| Formula | Symmetry | Case | Functional | Remark | Result | expt. |
|---|---|---|---|---|---|---|
| Cd4SeSTe2 | Aem2 | - | Stillinger-Weber (force field) | - | compression modulus 49 GPa | - |
| SnSiO3 | Cmcm | - | HSE06 | - | calculated lowest direct band-gap energy E_dir 0.540 eV | - |
| C8H7BrO2 | P-1 | at 6 GPa | r2SCAN+D4 | - | effective mass of electrons 4.07 m_0 | - |
| Sn8Ge7Si | P3m1 | (11-20)-plane biaxial strain: +0.5% | PET-OMat-S (machine-learned potential) | - | energy difference ΔE with respect to the unstrained lattice 0.416 meV/atom; average in-plane normal stress (+ tensile, − compressive) 0.452 GPa | - |
| Ta2NbAl5 | I4/mmm | - | PBEsol | without LO-TO splitting | highest Γ-point phonon frequency 329 cm⁻¹ | - |
| Y2PdMn3In4 | P-4m2 | - | HSE06 | - | volume per atom 23 Å³/atom | - |
| sphalerite-type CdSe | - | - | HSE06 | - | lattice constant a 6.148 Å; density 5.470 g/cm3; mean nearest-neighbor separation 2.662 Å; shortest Se–neighbor distance in the first coordination shell 2.662 Å; longest Se–X distance (X = first-shell neighbor) 2.662 Å | a = 6.052 Å (cubic), density 5.66 g/cm³ (zinc blende) |
| WNiCoCu | F-43m | - | PBEsol | without LO-TO splitting | highest Γ-point phonon frequency 250 cm⁻¹ | - |